Relaxed structures from a DFT study of Sn(NMe2)4 adsorbed on Si(111), with one Cl on each top Si atom

They can include metastable forms and reference structures, such as a clean host or a free molecule. Learned potentials proposed many of the starting structures, and made any amorphous part.

A slab (C8Cl9H33N4Si54Sn), relaxed in r2SCAN+rVV10 with the first 27 atoms held:
109
Lattice="11.531 0 0 -5.7655 9.9862 0 0 0 35" pbc="T T F"
H 1.921 1.11 5
H 5.765 1.11 5
H 9.609 1.11 5
H 0 4.439 5
H 3.843 4.439 5
H 7.687 4.439 5
H -1.922 7.767 5
H 1.921 7.767 5
H 5.765 7.767 5
Si 1.922 1.11 6.495
Si 5.766 1.11 6.495
Si 9.609 1.11 6.495
Si 0 4.438 6.495
Si 3.844 4.438 6.495
Si 7.687 4.438 6.495
Si -1.922 7.767 6.495
Si 1.922 7.767 6.495
Si 5.766 7.767 6.495
Si 0 0 7.28
Si 3.844 0 7.28
Si 7.687 0 7.28
Si -1.922 3.329 7.28
Si 1.922 3.329 7.28
Si 5.766 3.329 7.28
Si -3.844 6.657 7.28
Si 0 6.657 7.28
Si 3.844 6.657 7.28
Si 3.845 0.003 9.627
Si 7.688 0 9.629
Si -1.923 3.329 9.629
Si 1.921 3.328 9.629
Si 5.766 3.328 9.629
Si -3.841 6.654 9.627
Si 0 6.658 9.629
Si 3.844 6.657 9.629
Si 5.762 9.985 9.627
Si -0.002 2.217 10.413
Si 3.844 2.221 10.42
Si 7.688 2.219 10.419
Si -1.919 5.546 10.42
Si 1.922 5.547 10.412
Si 5.768 5.546 10.414
Si -3.843 8.876 10.401
Si 0 8.878 10.414
Si 3.842 8.874 10.419
Si -3.844 8.876 12.749
Si -0.003 2.219 12.768
Si 3.842 2.227 12.778
Si 7.687 2.219 12.778
Si -1.914 5.545 12.777
Si 1.922 5.547 12.763
Si 5.767 5.545 12.768
Si 0.002 8.879 12.769
Si 3.838 8.872 12.777
Si 1.919 1.104 13.525
Si 5.763 1.111 13.545
Si 9.61 1.105 13.544
Si 0.01 4.433 13.549
Si 3.844 4.448 13.549
Si 7.691 4.44 13.544
Si -1.924 7.771 13.524
Si 1.915 7.761 13.547
Si 5.771 7.766 13.525
Cl 1.907 1.078 15.588
Cl 5.76 1.112 15.612
Cl 9.607 1.098 15.611
Cl 0.052 4.417 15.61
Cl 7.697 4.439 15.611
Cl 3.83 4.494 15.61
Cl 1.889 7.718 15.609
Cl -1.942 7.793 15.587
Cl 5.797 7.768 15.588
H 3.497 2.488 17.671
H -1.601 5.629 17.733
H 3.797 8.51 17.702
H -0.297 6.817 17.805
H 1.826 3.004 17.918
H 4.204 6.815 17.972
C 2.804 2.934 18.397
C -0.827 6.058 18.384
C 3.733 7.689 18.427
H 1.637 9.36 18.429
H 5.324 3.861 18.607
N 2.34 7.41 18.724
N 3.273 4.25 18.783
N 0.093 5.018 18.804
H -1.339 3.492 18.914
H 2.731 2.233 19.247
H -1.346 6.553 19.223
C 1.646 8.587 19.211
H 4.318 7.986 19.313
C 4.603 4.211 19.36
C -0.577 3.967 19.548
Sn 1.926 5.581 19.497
H 0.607 8.357 19.458
H 4.918 5.203 19.689
H 0.132 3.19 19.846
H 2.118 9.033 20.102
H 4.68 3.533 20.226
H -1.086 4.326 20.458
H 2.667 3.515 21.519
N 2.135 5.546 21.538
H 1.4 7.488 21.848
C 2.16 4.238 22.164
C 1.404 6.511 22.334
H 1.157 3.842 22.394
H 0.357 6.22 22.526
H 2.715 4.281 23.111
H 1.886 6.634 23.314

A slab (C8Cl9H33N4Si54Sn), relaxed in r2SCAN+rVV10 with the first 27 atoms held:
109
Lattice="11.531 0 0 -5.7655 9.9862 0 0 0 35" pbc="T T F"
H 1.921 1.11 5
H 5.765 1.11 5
H 9.609 1.11 5
H 0 4.439 5
H 3.843 4.439 5
H 7.687 4.439 5
H -1.922 7.767 5
H 1.921 7.767 5
H 5.765 7.767 5
Si 1.922 1.11 6.495
Si 5.766 1.11 6.495
Si 9.609 1.11 6.495
Si 0 4.438 6.495
Si 3.844 4.438 6.495
Si 7.687 4.438 6.495
Si -1.922 7.767 6.495
Si 1.922 7.767 6.495
Si 5.766 7.767 6.495
Si 0 0 7.28
Si 3.844 0 7.28
Si 7.687 0 7.28
Si -1.922 3.329 7.28
Si 1.922 3.329 7.28
Si 5.766 3.329 7.28
Si -3.844 6.657 7.28
Si 0 6.657 7.28
Si 3.844 6.657 7.28
Si 0 0 9.628
Si 3.848 0 9.628
Si 7.687 -0.001 9.629
Si -1.922 3.328 9.629
Si 1.924 3.327 9.629
Si 5.766 3.329 9.63
Si 0.001 6.657 9.629
Si 3.845 6.657 9.628
Si 7.687 6.656 9.628
Si 0.001 2.218 10.415
Si 3.847 2.218 10.418
Si 7.688 2.218 10.417
Si -1.921 5.547 10.413
Si 1.924 5.546 10.412
Si 5.766 5.547 10.419
Si -3.841 8.876 10.407
Si 0.003 8.874 10.42
Si 3.844 8.876 10.415
Si 0.002 2.219 12.77
Si 3.848 2.221 12.774
Si 7.689 2.217 12.774
Si -1.921 5.547 12.767
Si 1.929 5.546 12.764
Si 5.763 5.545 12.776
Si -3.84 8.877 12.758
Si 0.007 8.873 12.778
Si 3.843 8.877 12.769
Si 1.925 1.107 13.533
Si 5.767 1.106 13.545
Si 9.613 1.109 13.544
Si 0.005 4.441 13.531
Si 7.689 4.437 13.539
Si -1.921 7.766 13.534
Si 1.929 7.759 13.549
Si 5.77 7.771 13.527
Si 3.843 4.436 13.556
Cl 1.924 1.096 15.596
Cl 5.768 1.101 15.611
Cl 9.614 1.107 15.608
Cl 0.009 4.45 15.594
Cl 3.825 4.45 15.618
Cl 7.693 4.429 15.605
Cl 1.954 7.711 15.609
Cl -1.933 7.765 15.598
Cl 5.781 7.794 15.589
H 5.815 5.593 17.565
H -0.071 7.144 17.735
H 2.044 3.016 17.819
H 5.458 3.189 17.971
H 0.304 3.019 18.153
H 4.641 6.75 18.189
C 5.19 5.837 18.433
H 1.792 8.768 18.362
H -0.028 5.532 18.455
C 1.293 2.776 18.575
C 0.213 6.582 18.635
H 1.314 1.687 18.734
N 4.269 4.751 18.7
C 4.945 3.484 18.898
N 1.627 6.745 18.907
H 4.228 2.701 19.151
C 1.974 8.115 19.228
H 5.867 6.054 19.276
H -0.426 6.939 19.46
H 3.028 8.2 19.496
H 5.709 3.518 19.692
N 1.573 3.474 19.81
Sn 2.62 5.206 19.783
H 1.385 8.522 20.067
H -0.442 3.614 20.507
C 0.558 3.273 20.822
H 0.473 2.206 21.069
N 3.163 5.861 21.625
H 0.823 3.803 21.741
H 4.93 4.736 21.653
H 1.394 6.95 21.905
C 4.209 5.171 22.349
C 2.187 6.482 22.493
H 3.83 4.362 22.994
H 4.755 5.873 22.994
H 2.656 7.268 23.101
H 1.714 5.771 23.191

A slab (C8Cl9H33N4Si54Sn), relaxed in r2SCAN+rVV10 with the first 27 atoms held:
109
Lattice="11.531 0 0 -5.7655 9.9862 0 0 0 35" pbc="T T F"
H 1.921 1.11 5
H 5.765 1.11 5
H 9.609 1.11 5
H 0 4.439 5
H 3.843 4.439 5
H 7.687 4.439 5
H -1.922 7.767 5
H 1.921 7.767 5
H 5.765 7.767 5
Si 1.922 1.11 6.495
Si 5.766 1.11 6.495
Si 9.609 1.11 6.495
Si 0 4.438 6.495
Si 3.844 4.438 6.495
Si 7.687 4.438 6.495
Si -1.922 7.767 6.495
Si 1.922 7.767 6.495
Si 5.766 7.767 6.495
Si 0 0 7.28
Si 3.844 0 7.28
Si 7.687 0 7.28
Si -1.922 3.329 7.28
Si 1.922 3.329 7.28
Si 5.766 3.329 7.28
Si -3.844 6.657 7.28
Si 0 6.657 7.28
Si 3.844 6.657 7.28
Si 3.843 0 9.629
Si 7.689 0 9.628
Si -1.922 3.327 9.628
Si 1.922 3.329 9.629
Si 5.763 3.331 9.629
Si -3.844 6.657 9.63
Si 0.001 6.657 9.628
Si 3.844 6.657 9.629
Si -5.765 9.985 9.629
Si 0.002 2.218 10.415
Si 3.843 2.218 10.418
Si 7.685 2.22 10.412
Si -1.92 5.545 10.412
Si 1.923 5.547 10.417
Si 5.766 5.549 10.421
Si -3.843 8.875 10.417
Si 0.002 8.877 10.411
Si 3.846 8.875 10.417
Si 0.002 2.217 12.77
Si 3.841 2.217 12.776
Si 7.683 2.22 12.765
Si -1.919 5.544 12.766
Si 1.922 5.548 12.774
Si 5.766 5.552 12.779
Si -3.846 8.873 12.773
Si 0.003 8.878 12.764
Si 3.849 8.873 12.773
Si 1.921 1.104 13.547
Si 5.765 1.108 13.543
Si 9.606 1.111 13.527
Si 0.002 4.435 13.544
Si 3.845 4.437 13.544
Si 7.69 4.438 13.539
Si -1.917 7.764 13.526
Si 1.923 7.769 13.539
Si 5.768 7.769 13.564
Cl 1.912 1.09 15.612
Cl 5.761 1.105 15.606
Cl 9.59 1.122 15.588
Cl 0.004 4.427 15.607
Cl 3.843 4.436 15.609
Cl 7.7 4.439 15.603
Cl -1.896 7.753 15.587
Cl 1.922 7.777 15.603
Cl 5.775 7.782 15.629
H 5.892 5.525 17.686
H 3.76 6.76 17.688
H -3.517 8.098 17.955
H 4.937 9.88 17.955
H 0.051 1.378 18.36
H -2.657 9.591 18.368
H 9.826 1.301 18.581
H -1.861 8.023 18.582
C 10.754 0.717 18.671
C 6.098 5.943 18.68
C 4.021 7.146 18.681
C -2.825 8.544 18.673
H 7.181 6.025 18.793
N 5.466 7.247 18.801
H 3.554 8.126 18.795
H 5.731 5.214 19.422
H 3.572 6.465 19.423
N 10.902 0.214 20.021
N -3.337 8.419 20.023
Sn 6.179 8.475 20.27
H 3.426 0.172 20.761
H 0.399 1.938 20.752
C -0.451 1.277 20.991
H 10.181 1.907 21.028
H -1.509 8.619 21.034
C -2.499 9.093 20.996
H -0.288 0.866 21.989
H -2.939 9.031 21.993
N 5.911 8.019 22.229
H -3.9 6.816 22.306
H 4.021 8.931 22.306
H 6.133 5.944 22.683
H 3.993 7.198 22.684
C 6.656 6.908 22.789
C 4.578 8.126 22.789
H 6.825 7.067 23.863
H 4.635 8.353 23.863

A slab (C8Cl9H33N4Si54Sn), relaxed in r2SCAN+rVV10 with the first 27 atoms held:
109
Lattice="11.531 0 0 -5.7655 9.9862 0 0 0 35" pbc="T T F"
H 1.921 1.11 5
H 5.765 1.11 5
H 9.609 1.11 5
H 0 4.439 5
H 3.843 4.439 5
H 7.687 4.439 5
H -1.922 7.767 5
H 1.921 7.767 5
H 5.765 7.767 5
Si 1.922 1.11 6.495
Si 5.766 1.11 6.495
Si 9.609 1.11 6.495
Si 0 4.438 6.495
Si 3.844 4.438 6.495
Si 7.687 4.438 6.495
Si -1.922 7.767 6.495
Si 1.922 7.767 6.495
Si 5.766 7.767 6.495
Si 0 0 7.28
Si 3.844 0 7.28
Si 7.687 0 7.28
Si -1.922 3.329 7.28
Si 1.922 3.329 7.28
Si 5.766 3.329 7.28
Si -3.844 6.657 7.28
Si 0 6.657 7.28
Si 3.844 6.657 7.28
Si 0.001 0 9.628
Si 3.845 0 9.628
Si 7.687 0 9.628
Si -1.921 3.329 9.629
Si 1.922 3.329 9.628
Si 5.766 3.329 9.629
Si -3.843 6.657 9.629
Si 0 6.657 9.629
Si 3.844 6.656 9.628
Si 0.001 2.219 10.415
Si 3.844 2.219 10.414
Si 7.689 2.219 10.415
Si -1.921 5.548 10.419
Si 1.922 5.548 10.416
Si 5.767 5.547 10.415
Si -3.842 8.877 10.415
Si 0.001 8.876 10.415
Si 3.844 8.875 10.409
Si 0 2.219 12.77
Si 3.843 2.219 12.769
Si 7.688 2.219 12.771
Si -1.921 5.548 12.777
Si 1.921 5.548 12.772
Si 5.767 5.547 12.771
Si -3.842 8.876 12.77
Si 0.001 8.875 12.771
Si 3.844 8.876 12.761
Si 1.922 1.109 13.54
Si 5.766 1.109 13.536
Si 9.61 1.105 13.536
Si 0.002 4.436 13.546
Si 3.845 4.438 13.539
Si 7.688 4.437 13.545
Si -1.921 7.768 13.545
Si 1.925 7.768 13.54
Si 5.766 7.768 13.534
Cl 1.922 1.111 15.605
Cl 5.767 1.11 15.598
Cl 9.625 1.08 15.596
Cl 0.006 4.431 15.61
Cl 3.846 4.442 15.601
Cl 7.686 4.433 15.609
Cl -1.92 7.774 15.61
Cl 1.936 7.775 15.602
Cl 5.764 7.785 15.594
H 4.179 6.986 17.84
H 8.024 0.234 17.854
H -4.743 9.306 17.93
H -0.225 1.444 17.973
H 2.699 6.063 18.149
H 0.77 9.297 18.122
C 7.176 0.111 18.531
H 6.588 1.04 18.504
H 4.282 5.341 18.485
C 3.712 6.281 18.53
H 6.169 7.922 18.844
C 6.244 9.011 18.836
N 4.922 9.619 18.836
C 10.785 1.085 18.871
H 9.793 1.54 18.887
H -0.184 1.462 19.742
H -4.669 9.316 19.698
N 3.709 6.801 19.881
N 1.859 9.831 19.882
Sn 3.593 8.809 20.164
H 0.118 8.724 20.438
H 1.96 5.736 20.484
C 2.996 5.936 20.801
C 0.753 9.558 20.781
H 5.874 0.457 20.864
H 3.505 4.965 20.877
H 2.965 6.376 21.799
H 1.119 9.315 21.78
H 5.178 7.328 22.238
N 3.926 9.013 22.156
H 8.718 0.885 22.252
H 5.97 8.832 22.744
C 9.503 0.328 22.766
H 10.418 0.943 22.753
C 5.019 8.275 22.758
H 9.204 0.216 23.817
H 4.793 8.049 23.809
